Computed values

Formula & Space group & Case & Method & Remark & Result \\
\hline
cubic CeO₂ & - & Ga incorporated on the Ce sublattice & HSE06 hybrid DFT & not checked against measurements & highest stable charge state 3 e; minimum stable charge state -1 e \\
gas-phase ion-pair formation e⁻ + Ge(OMe)3 → Ge(OMe)2⁻ + OCH3⁺ (rearranged) + e⁻ & - & - & ωB97M-V//ωB97X-D3(BJ) & not checked against measurements & thermochemical onset at 0 K 8.36 eV \\
amorphous SiO₂ with 4.1 OH/nm² & - & reaction O-H* + Ru(EtCp)2 → O-Ru(EtCp)* + EtCpH (Ru(EtCp)2 = bis(ethylcyclopentadienyl)ruthenium) at a full inhibitor layer of tris(dimethylamino)(methyl)silane (bound by SiMe(NMe2)3 + H* → SiC5H15N2* + C2H7N; 1.4 per nm²), less one molecule per cell,, 1.45 nm² supercell, gas pressure 10 Pa & transition-state theory on ωB97M-V//r²SCAN+rVV10 & not checked against measurements; one patch of a glass that a learned potential made; the product can fall back, so it assumes a further step that takes 1 s; the slab has a lower form; with estimated vibrations & log10 of the site-normalised net rate (s⁻¹) at 150 °C, parallel reactions not considered -14.3; log10 of the site-normalised net rate (s⁻¹) at 250 °C, parallel reactions not considered -12.9; log10 of the site-normalised net rate (s⁻¹) at 350 °C, parallel reactions not considered -11.5 \\
Ta_4 cluster on monolayer MoS₂ & - & lowest-energy geometry found, no chemical reaction with the support & rev-vdW-DF2 & the same calculation in r2SCAN+rVV10 missed its lab check; a much lower form may have been missed; rests on an intact structure that is metastable against reacting with the surface & fragmentation energy, N → 2 + 2 atoms, both fragments adsorbed 6.11 eV \\
the gas-phase ion-pair formation e⁻ + GaMe(OMe)2 → GaMe(OMe)⁺ + OCH3⁻ + e⁻ & - & - & PBE0-D3(BJ)//ωB97X-D3(BJ) & not checked against measurements & thermochemical onset at 0 K 8.85 eV \\
4-atom rhodium nucleus on the graphene surface & - & adsorption only, no surface reaction & r²SCAN+rVV10 in VASP & this method missed its lab check & energy of the heaped or upright form less the flat-lying form -0.73 eV \\
excess La atom in non-crystalline Ta₂N & - & initially placed in the largest voids and relaxed, averaged over sites & r2SCAN meta-GGA & not checked against measurements; a learned potential made the glass; the glass settled further at some sites & insertion energy relative to bulk La 0.97 eV \\
gas-phase dissociation P(OH)3⁻ (in loosely held pieces) → P(OH)2 + OH⁻ & - & - & ωB97M-V//ωB97X-D3(BJ) & not checked against measurements & reaction energy for dissociation at 0 K 2.85 eV \\
4H-SiC & P63mc & vacancy of C, on the quasi-cubic site of C, net spin 0 μB at charge 0 and 1 μB at charge -1 & HSE06 hybrid DFT & one charge is never the lowest (negative U); the carrier changes its orbital on the way; such barriers missed their lab check, and real ones can be far lower & Marcus barrier height for electron trapping at the defect with charge 0 0.02 eV; Marcus barrier for hole capture in charge state -1 1.88 eV \\
Pt_4/β-Si₃N₄(0001) (bare surface) & - & adsorption only, no surface reaction & DFT (PBEsol) & the same calculation in r2SCAN+rVV10 missed its lab check; the surface is metastable, as it has a lower form & energy of the heaped or upright form less the flat-lying form 0.67 eV \\
an O vacancy in amorphous Ga-Zn oxide (Ga:Zn = 1:2) & - & 156-atom sample no. 7 & HISS & a learned potential made the glass; not checked against measurements & depth of the thermodynamic transition level ε(+2/0) below the CBM, using the most stable site for each charge 0.40 eV \\
aqueous half-reaction [Pt(OH)2(H2O)4]²⁺ + 2 e⁻ ⇌ [Pt(OH)2(H2O)2] + 2 H2O & - & - & LC-ωPBE-D3(BJ)/SMD//B3LYP-D4 with no outer waters and a literature proton hydration energy & the same calculation in ωB97M-V/SMD missed its lab check; the method's mean absolute error on like measurements is 0.44 V & E° vs SHE 1.13 V \\